Simulation summary

Formula; Functional; Closest atomic contact across the interface [Å]; Interface dipole potential [eV]
Pnma Sb2Se3 (100) with a Fm-3m Pd (100) overlayer; r²SCAN+rVV10; 2.40; -0.01
I4/mmm K2UO4 (001) with a Fm-3m TaN (100) overlayer; r²SCAN+rVV10; 1.97; 1.05
I-42m NiSi3P4 (101) with a Cmcm BaPd (010) overlayer; r²SCAN+rVV10; 2.35; -3.29
I4/mmm Ba4As2O (101) with a P6_3/mmc Ti2AlN (0001) overlayer; r²SCAN+rVV10; 2.60; 3.55